Relaxed structures from a DFT study of randomly placed Nb atoms on Al sites in Nb3Al (Pm-3n); 6.2 per 100 lattice sites, or 25% of the Al sites

They can include metastable forms, forms that only their symmetry keeps from distorting, and reference structures, such as a clean host or a free molecule. Many lattices were held, and may come from another functional. Learned potentials proposed many of the starting structures, and made any amorphous part.

A periodic cell (36 Al and 156 Nb atoms), relaxed in PBEsol with the lattice free:
192
Lattice="-0.0032 -10.3629 -10.3577 0.0003 -10.3665 10.3613 -15.5711 -0.0021 -0.0026" pbc="T T T"
Nb -10.423 -10.363 -10.343
Al -12.955 -12.937 -7.767
Nb -2.59 -12.912 -7.806
Nb -14.268 -10.365 -7.811
Nb -1.29 -10.315 -7.806
Al -7.813 -12.952 -7.74
Nb -11.681 -10.357 -7.731
Nb -9.092 -10.355 -7.744
Nb -6.497 -10.355 -7.741
Nb -3.904 -10.308 -7.737
Al -7.792 -7.76 -7.736
Nb -15.561 -12.947 -6.493
Nb -10.399 -12.92 -6.456
Nb -5.232 -12.924 -6.465
Nb -10.399 -7.803 -6.467
Nb -5.187 -7.781 -6.472
Nb -15.569 -7.714 -6.485
Al -10.386 -15.538 -5.18
Nb -2.598 -14.251 -5.169
Nb -12.955 -14.248 -5.198
Nb -7.84 -14.233 -5.151
Nb -12.956 -11.651 -5.169
Nb -7.781 -11.648 -5.162
Nb -2.619 -11.631 -5.185
Al -10.367 -10.36 -5.157
Nb -15.554 -10.314 -5.177
Al -5.217 -10.336 -5.158
Nb -12.941 -9.065 -5.19
Nb -7.8 -9.069 -5.169
Nb -2.634 -9.053 -5.183
Nb -13.001 -6.466 -5.188
Nb -7.782 -6.481 -5.154
Nb -2.568 -6.462 -5.186
Al -10.384 -5.188 -5.182
Nb -5.233 -15.544 -5.138
Nb -15.563 -12.962 -3.864
Nb -10.371 -12.957 -3.888
Nb -5.229 -12.916 -3.864
Nb -10.366 -7.774 -3.884
Nb -15.57 -7.731 -3.883
Nb -5.218 -7.746 -3.886
Nb -3.882 -5.175 -2.653
Al -12.995 -18.141 -2.567
Nb -7.803 -18.105 -2.59
Nb -11.679 -15.57 -2.594
Nb -1.288 -15.584 -2.558
Nb -14.263 -15.541 -2.554
Nb -9.103 -15.502 -2.592
Al -12.952 -12.958 -2.583
Al -7.814 -12.937 -2.579
Nb -14.264 -10.374 -2.558
Nb -11.68 -10.355 -2.607
Nb -9.09 -10.366 -2.586
Nb -6.498 -10.385 -2.577
Nb -3.901 -10.323 -2.6
Nb -1.294 -10.338 -2.559
Al -12.978 -7.769 -2.618
Al -7.795 -7.803 -2.58
Al -2.597 -7.757 -2.612
Nb -14.27 -5.183 -2.616
Nb -11.686 -5.166 -2.599
Nb -9.098 -5.231 -2.576
Nb -6.491 -5.237 -2.633
Nb -1.29 -5.182 -2.587
Nb -7.799 -2.634 -2.611
Nb -3.899 -15.577 -2.538
Nb -6.498 -15.508 -2.542
Nb -2.607 -12.948 -2.535
Nb -15.566 -18.117 -1.286
Nb -10.416 -18.108 -1.284
Nb -5.163 -18.098 -1.277
Nb -15.529 -12.966 -1.281
Nb -5.233 -12.967 -1.28
Nb -10.381 -12.948 -1.294
Nb -15.563 -7.793 -1.298
Nb -10.408 -7.786 -1.306
Nb -5.176 -7.832 -1.313
Nb -10.428 -2.634 -1.294
Nb -5.164 -2.606 -1.312
Nb -0.017 -2.586 -1.307
Nb -12.975 -9.078 -0.05
Nb -5.165 -20.692 0.007
Nb -13.016 -19.43 0.005
Nb -7.792 -19.412 0.021
Nb -2.556 -19.417 0.025
Nb -12.959 -16.834 0.005
Nb -2.61 -16.835 -0.01
Al -15.566 -15.55 0.027
Al -10.384 -15.52 0.008
Al -5.195 -15.524 0.036
Nb -12.976 -14.252 -0.003
Nb -7.787 -14.243 -0.017
Nb -12.967 -11.67 0.026
Nb -7.8 -11.658 -0.006
Nb -2.59 -11.665 0.047
Al -15.567 -10.374 0.02
Al -10.384 -10.368 -0.007
Al -5.189 -10.393 -0.001
Nb -7.777 -9.085 0.008
Nb -2.609 -9.082 -0.042
Nb -12.978 -6.488 -0.038
Nb -7.823 -6.494 -0.017
Nb -2.567 -6.49 -0.029
Al -15.545 -5.185 -0.031
Al -10.399 -5.213 -0.001
Nb -5.194 -5.224 -0.045
Nb -12.949 -3.888 0.01
Nb -7.815 -3.904 0.035
Nb -2.557 -3.888 -0.047
Nb -13.009 -1.304 -0.017
Nb -7.785 -1.304 0.019
Nb -2.559 -1.282 -0.048
Nb -7.791 -16.821 0.056
Nb -2.596 -14.264 0.059
Nb -0.001 -18.162 1.292
Nb -10.377 -18.092 1.311
Nb -5.199 -18.085 1.321
Nb -5.164 -12.95 1.317
Nb -0.027 -12.961 1.308
Nb -10.396 -12.94 1.303
Nb -10.351 -7.785 1.287
Nb -5.223 -7.809 1.278
Nb -0.001 -7.768 1.282
Nb -15.511 -2.576 1.267
Nb -10.376 -2.631 1.298
Nb -5.207 -2.585 1.298
Al -12.979 -18.129 2.589
Al -2.594 -18.107 2.593
Nb -14.274 -15.553 2.598
Nb -11.676 -15.549 2.586
Nb -9.088 -15.534 2.598
Nb -6.499 -15.54 2.601
Nb -3.891 -15.537 2.595
Nb -1.293 -15.539 2.605
Al -12.976 -12.988 2.589
Al -7.792 -12.953 2.566
Al -2.597 -12.975 2.615
Nb -14.258 -10.394 2.592
Nb -11.68 -10.408 2.579
Nb -9.074 -10.351 2.576
Nb -6.501 -10.363 2.58
Nb -3.902 -10.419 2.586
Nb -1.308 -10.402 2.598
Nb -12.942 -7.793 2.576
Al -7.785 -7.778 2.57
Nb -2.619 -7.829 2.581
Nb -14.26 -5.164 2.554
Nb -11.673 -5.161 2.596
Nb -9.084 -5.205 2.589
Nb -6.508 -5.182 2.603
Nb -3.902 -5.185 2.579
Nb -1.284 -5.182 2.564
Nb -15.563 -12.968 3.87
Nb -10.363 -12.979 3.877
Nb -5.219 -12.975 3.877
Nb -15.563 -7.818 3.885
Nb -10.34 -7.768 3.883
Nb -5.231 -7.809 3.888
Nb -7.782 -14.265 5.143
Nb -12.968 -11.672 5.147
Al -10.382 -10.366 5.149
Al -5.187 -15.553 5.154
Al -15.57 -15.528 5.179
Nb -12.982 -14.258 5.194
Nb -2.593 -14.262 5.176
Nb -7.795 -11.67 5.16
Nb -2.589 -11.669 5.16
Al -15.566 -10.403 5.182
Al -5.194 -10.39 5.156
Nb -12.991 -9.088 5.218
Nb -7.779 -9.077 5.154
Nb -2.588 -9.092 5.219
Nb -12.934 -6.488 5.208
Nb -7.819 -6.485 5.152
Nb -2.587 -6.503 5.2
Nb -15.522 -5.22 5.188
Nb -15.565 -12.967 6.465
Nb -5.156 -12.969 6.464
Nb -10.411 -12.944 6.465
Nb -15.564 -7.835 6.482
Nb -10.43 -7.772 6.467
Nb -5.17 -7.802 6.477
Al -2.574 -12.962 7.737
Nb -11.69 -10.367 7.728
Nb -3.879 -10.38 7.732
Al -12.994 -12.96 7.761
Nb -14.273 -10.369 7.784
Nb -9.105 -10.37 7.756
Nb -6.476 -10.367 7.752
Nb -1.291 -10.374 7.783
Al -2.581 -7.797 7.792
Al -15.565 -10.362 10.338

A periodic cell (36 Al and 156 Nb atoms), relaxed in PBEsol with the lattice free:
192
Lattice="5.1873 -10.3799 5.1912 15.541 5.1774 -0.0044 -0.0032 5.1739 15.5444" pbc="T T T"
Al 15.532 5.177 0.019
Nb 10.403 2.608 1.295
Nb 15.529 2.594 1.301
Al 2.585 -2.601 2.599
Al 7.749 -2.625 2.595
Nb 1.291 -0.016 2.599
Nb 3.866 0.001 2.596
Nb 6.473 -0.029 2.602
Nb 9.068 -0.047 2.601
Nb 14.254 0.032 2.602
Nb 16.847 -0.017 2.606
Nb 11.662 0.05 2.61
Nb 7.781 2.6 2.601
Al 12.974 2.607 2.605
Nb 14.239 5.193 2.588
Nb 5.169 -2.625 3.909
Nb 10.328 -2.575 3.9
Nb 15.586 -2.583 3.896
Nb 5.134 2.608 3.901
Nb 10.393 2.583 3.884
Nb 15.536 2.577 3.89
Nb 7.759 -9.094 5.203
Nb 7.75 -6.484 5.193
Nb 12.982 -6.481 5.168
Al 5.161 -5.218 5.185
Nb 10.348 -5.166 5.224
Al 15.575 -5.188 5.182
Nb 2.615 -3.899 5.183
Nb 7.731 -3.896 5.195
Nb 12.989 -3.892 5.222
Nb 18.156 -3.894 5.171
Nb 2.543 -1.304 5.192
Nb 7.814 -1.308 5.18
Nb 12.95 -1.297 5.221
Nb 18.118 -1.315 5.195
Nb 5.165 -0.019 5.224
Al 10.388 0.016 5.185
Al 15.553 -0.001 5.194
Nb 2.552 1.293 5.179
Nb 7.799 1.283 5.212
Nb 12.967 1.294 5.155
Nb 7.761 3.88 5.224
Nb 12.947 3.887 5.176
Al 15.521 5.179 5.163
Nb 5.171 -7.783 6.479
Nb 10.335 -7.79 6.49
Nb 5.18 -2.647 6.487
Nb 10.384 -2.553 6.493
Nb 15.531 -2.603 6.489
Nb 5.202 2.62 6.486
Nb 10.343 2.594 6.474
Nb 15.554 2.613 6.464
Nb 6.47 -5.184 7.746
Nb 1.297 -0.007 7.734
Nb 9.072 -0.021 7.747
Al 12.95 2.577 7.735
Nb 9.07 5.13 7.738
Nb 11.657 5.186 7.74
Nb 14.251 5.16 7.742
Al 7.737 -7.787 7.787
Nb 3.887 -5.217 7.778
Nb 9.055 -5.211 7.832
Nb 11.658 -5.154 7.836
Nb 14.258 -5.161 7.76
Nb 16.855 -5.224 7.786
Al 2.592 -2.613 7.781
Al 7.775 -2.611 7.782
Al 12.957 -2.584 7.785
Al 18.121 -2.606 7.769
Nb 3.887 -0.018 7.826
Nb 6.476 -0.017 7.821
Nb 11.667 -0.01 7.768
Nb 14.245 -0.024 7.768
Nb 16.836 -0.019 7.77
Al 7.768 2.55 7.795
Al 2.601 2.586 7.769
Nb 10.368 2.537 9.05
Nb 5.16 -7.789 9.082
Nb 5.184 -2.572 9.081
Nb 10.377 -2.638 9.074
Nb 15.528 -2.606 9.063
Nb 5.173 2.546 9.079
Nb 15.533 2.527 9.05
Nb 15.539 7.764 9.051
Al 5.184 -5.198 10.339
Al 15.546 -5.205 10.344
Nb 12.962 -3.913 10.334
Nb 18.136 -3.913 10.333
Al 10.362 -0.038 10.327
Nb 12.955 1.274 10.311
Nb 12.957 3.857 10.327
Al 5.172 5.146 10.343
Nb 15.585 5.139 10.34
Nb 10.334 5.168 10.348
Nb 12.955 6.484 10.338
Nb 7.786 -6.486 10.372
Al 10.357 -5.19 10.402
Nb 7.764 -3.908 10.372
Nb 2.638 -1.317 10.37
Nb 7.77 -1.312 10.361
Nb 12.951 -1.317 10.361
Nb 18.147 -1.315 10.353
Al 5.211 -0.021 10.402
Al 15.548 -0.048 10.358
Nb 2.633 1.274 10.365
Nb 7.794 1.263 10.364
Nb 18.118 1.262 10.361
Nb 2.595 3.883 10.362
Nb 7.733 3.859 10.357
Nb 10.324 2.541 11.644
Nb 15.586 2.529 11.647
Nb 5.182 2.592 11.646
Nb 5.202 -7.792 11.658
Nb 5.179 -2.639 11.652
Nb 10.333 -2.595 11.66
Nb 15.577 -2.633 11.653
Nb 15.569 7.773 11.652
Nb 6.477 -5.204 12.918
Nb 12.954 -2.65 12.941
Al 18.159 -2.613 12.922
Nb 3.894 -0.019 12.948
Nb 9.057 -0.025 12.908
Nb 11.65 -0.03 12.913
Nb 19.434 -0.012 12.92
Nb 12.966 2.578 12.925
Nb 3.878 5.163 12.908
Nb 6.47 5.155 12.899
Nb 11.655 -5.263 12.974
Nb 9.064 -5.175 12.975
Al 7.752 -2.605 12.951
Nb 6.472 -0.018 12.996
Nb 14.263 -0.025 12.961
Nb 16.842 -0.02 12.955
Al 2.607 2.574 12.955
Al 7.754 2.568 12.957
Al 18.153 2.572 12.955
Nb 9.055 5.172 12.992
Nb 11.64 5.185 12.97
Nb 14.272 5.182 12.964
Nb 16.854 5.163 12.989
Nb 12.951 7.81 12.963
Nb 15.575 -2.582 14.239
Nb 10.34 2.605 14.241
Nb 15.572 2.584 14.244
Nb 10.326 7.755 14.249
Nb 10.323 -2.65 14.253
Nb 5.181 -2.562 14.259
Nb 5.174 2.539 14.251
Nb 15.587 7.767 14.26
Nb 5.191 -5.161 15.543
Nb 7.809 -3.912 15.544
Nb 7.73 -1.317 15.547
Nb 18.119 -1.298 15.514
Nb 10.341 -0.028 15.523
Al 15.545 0.006 15.548
Nb 7.733 1.283 15.543
Nb 12.968 1.286 15.542
Nb 2.54 3.869 15.539
Nb 12.956 3.883 15.534
Nb 18.149 3.868 15.547
Nb 5.162 5.139 15.512
Nb 7.781 6.456 15.537
Nb 12.921 -3.915 15.577
Nb 12.979 -1.324 15.562
Al 5.166 -0.01 15.554
Nb 2.615 1.279 15.561
Nb 18.104 1.29 15.564
Nb 7.804 3.869 15.56
Al 10.378 5.186 15.575
Al 15.558 5.174 15.572
Nb 12.96 6.474 15.574
Nb 12.953 9.058 15.569
Nb 5.18 -2.56 16.849
Nb 10.358 -2.649 16.849
Nb 15.512 -2.574 16.845
Nb 5.168 2.556 16.831
Nb 10.34 2.584 16.844
Nb 15.571 2.577 16.856
Al 7.767 -2.62 18.147
Nb 14.255 -0.056 18.144
Nb 3.894 0.001 18.137
Nb 6.464 -0.037 18.143
Nb 9.051 -0.015 18.14
Nb 11.659 -0.039 18.141
Nb 16.833 0.033 18.128
Al 18.152 2.601 18.139
Nb 6.483 -5.213 18.186
Al 12.939 -2.635 18.151
Nb 19.439 0.022 18.173
Nb 12.965 2.597 18.165
Nb 10.364 -2.611 19.442
Nb 5.177 -2.634 19.452

A periodic cell (36 Al and 156 Nb atoms), relaxed in PBEsol with the lattice free:
192
Lattice="-0.0041 -10.369 -10.3668 0.006 -10.372 10.3698 -15.5502 -5.1839 -0.0068" pbc="T T T"
Nb -10.394 -12.952 -9.076
Nb -5.144 -12.974 -9.095
Nb -14.261 -15.554 -7.827
Nb -9.079 -15.554 -7.763
Al -12.996 -12.953 -7.805
Al -2.579 -12.962 -7.78
Nb -7.771 -12.92 -7.81
Nb -3.892 -10.386 -7.762
Nb -1.306 -10.363 -7.804
Nb -6.471 -10.315 -7.799
Nb -11.676 -15.552 -7.747
Nb -15.548 -18.178 -6.489
Nb -10.413 -12.953 -6.485
Nb -5.16 -12.922 -6.497
Nb -0.004 -7.745 -6.484
Nb -12.991 -19.445 -5.224
Nb -12.939 -16.855 -5.211
Nb -7.798 -16.858 -5.167
Nb -5.164 -15.556 -5.209
Al -10.373 -15.538 -5.169
Nb -12.948 -14.245 -5.207
Nb -7.793 -14.246 -5.195
Nb -2.558 -14.248 -5.179
Nb -12.984 -11.655 -5.23
Nb -2.633 -11.661 -5.184
Nb -7.781 -11.641 -5.192
Al -10.386 -10.362 -5.164
Nb -0.019 -10.366 -5.198
Al -5.207 -10.343 -5.188
Nb -7.791 -9.068 -5.189
Nb -2.628 -9.067 -5.183
Nb -2.589 -6.473 -5.175
Nb -5.183 -18.168 -3.89
Nb -10.331 -18.13 -3.897
Nb -10.365 -12.952 -3.893
Nb -0.028 -12.99 -3.893
Nb -5.152 -12.931 -3.887
Nb -10.379 -7.76 -3.891
Nb -5.189 -7.77 -3.888
Nb -0.051 -7.745 -3.892
Nb -14.262 -20.779 -2.6
Nb -11.664 -20.771 -2.595
Nb -9.055 -20.734 -2.596
Nb -12.959 -18.165 -2.59
Al -7.752 -18.171 -2.572
Al -2.587 -18.149 -2.586
Nb -14.271 -15.554 -2.574
Nb -9.071 -15.588 -2.578
Nb -6.48 -15.577 -2.587
Nb -3.873 -15.55 -2.588
Nb -11.658 -15.541 -2.594
Nb -1.29 -15.546 -2.591
Al -2.584 -12.961 -2.584
Nb -12.987 -12.923 -2.59
Nb -7.753 -12.949 -2.566
Nb -9.06 -10.354 -2.598
Nb -3.886 -10.383 -2.609
Nb -1.305 -10.364 -2.552
Nb -14.27 -10.319 -2.61
Nb -11.678 -10.345 -2.585
Nb -6.474 -10.328 -2.591
Al -12.963 -7.762 -2.601
Al -7.781 -7.768 -2.616
Al -2.627 -7.781 -2.589
Nb -6.474 -5.197 -2.586
Nb -3.888 -5.176 -2.603
Nb -1.303 -5.213 -2.589
Nb -15.543 -23.351 -1.29
Nb -5.161 -18.158 -1.283
Nb -10.337 -18.126 -1.283
Nb -10.365 -12.966 -1.292
Nb -0.026 -12.956 -1.278
Nb -5.142 -12.943 -1.276
Nb -15.549 -7.755 -1.297
Nb -10.357 -7.825 -1.322
Nb -5.201 -7.781 -1.307
Nb -0.05 -7.784 -1.287
Nb -12.979 -24.644 0.001
Nb -12.971 -22.037 -0.02
Nb -7.749 -22.026 -0.04
Al -5.155 -20.756 0
Nb -10.355 -20.715 0.024
Al -0.019 -20.739 0.004
Nb -2.6 -19.451 0.007
Nb -12.975 -19.444 0.024
Nb -7.724 -19.433 0.023
Nb -12.968 -16.851 0.026
Nb -2.566 -16.854 0.01
Nb -7.813 -16.846 -0.003
Nb -5.176 -15.559 0.042
Al -0.001 -15.56 0.002
Al -10.397 -15.538 0.01
Nb -7.806 -14.261 0.042
Nb -2.562 -14.254 0.003
Nb -12.973 -14.248 0.021
Nb -12.958 -11.663 0.03
Nb -7.761 -11.666 0.048
Nb -2.605 -11.659 0.007
Al -10.366 -10.386 -0.025
Al -0.014 -10.373 0.013
Al -5.178 -10.345 0.007
Nb -12.947 -9.08 -0.028
Nb -7.789 -9.084 -0.04
Nb -2.581 -9.068 0.001
Nb -12.994 -6.484 -0.019
Nb -7.74 -6.49 -0.034
Nb -2.592 -6.486 -0.011
Nb -10.373 -5.214 -0.026
Al -5.151 -5.184 -0.031
Al 0.001 -5.181 0.008
Nb -7.741 -3.893 -0.043
Nb -2.586 -3.887 -0.003
Nb -2.576 -1.302 -0.01
Nb -5.18 -18.185 1.3
Nb -0.022 -18.163 1.285
Nb -15.535 -18.148 1.294
Nb -10.382 -18.097 1.313
Nb -15.524 -12.969 1.291
Nb -10.366 -12.955 1.298
Nb -5.193 -12.919 1.312
Nb -10.403 -7.814 1.279
Nb -5.145 -7.758 1.285
Nb -0.014 -2.575 1.286
Nb -11.673 -10.356 2.541
Nb -9.072 -10.414 2.549
Nb -6.461 -5.185 2.545
Nb -3.874 -5.187 2.548
Nb -14.26 -20.722 2.573
Nb -11.671 -20.75 2.633
Nb -9.071 -20.694 2.63
Al -12.954 -18.15 2.615
Al -7.77 -18.123 2.594
Al -2.596 -18.148 2.598
Nb -14.245 -15.55 2.551
Nb -11.661 -15.561 2.63
Nb -9.072 -15.553 2.568
Nb -6.471 -15.553 2.649
Nb -1.285 -15.568 2.583
Nb -3.882 -15.55 2.634
Al -12.948 -12.96 2.606
Al -7.766 -12.983 2.612
Al -2.586 -12.961 2.595
Nb -14.265 -10.381 2.606
Nb -6.466 -10.417 2.613
Nb -1.288 -10.377 2.582
Nb -3.882 -10.342 2.601
Al -12.98 -7.779 2.557
Nb -7.765 -7.816 2.576
Al -2.561 -7.775 2.584
Nb -1.289 -5.182 2.615
Nb -10.352 -18.164 3.894
Nb -5.181 -18.121 3.897
Nb -10.349 -12.995 3.886
Nb -5.176 -12.987 3.9
Nb 0.002 -12.978 3.896
Nb -15.545 -12.937 3.891
Nb -10.401 -7.75 3.876
Nb -5.135 -7.819 3.887
Nb -10.363 -10.389 5.147
Nb -12.971 -19.446 5.204
Nb -12.927 -16.845 5.182
Nb -7.755 -16.848 5.179
Nb -15.542 -15.557 5.182
Al -10.338 -15.579 5.162
Al -5.172 -15.554 5.21
Al -0.002 -15.551 5.176
Nb -12.907 -14.269 5.173
Nb -7.777 -14.278 5.184
Nb -2.575 -14.267 5.185
Nb -12.986 -11.676 5.192
Nb -7.747 -11.679 5.168
Nb -2.606 -11.666 5.194
Al -5.18 -10.396 5.186
Nb -7.742 -9.08 5.211
Nb -2.62 -9.079 5.185
Nb -2.555 -6.489 5.178
Al 0.001 -5.19 5.187
Nb -10.37 -13.004 6.472
Nb -5.167 -12.966 6.476
Nb 0.003 -13.001 6.481
Nb -0.002 -7.748 6.481
Nb -11.654 -15.569 7.733
Nb -9.056 -15.568 7.724
Nb -14.26 -15.56 7.807
Al -12.962 -12.99 7.772
Al -7.771 -12.973 7.751
Al -2.585 -12.97 7.778
Nb -6.463 -10.393 7.776
Nb -3.891 -10.375 7.757
Nb -1.294 -10.374 7.807
Nb -10.358 -12.971 9.055
Nb -5.189 -12.961 9.058
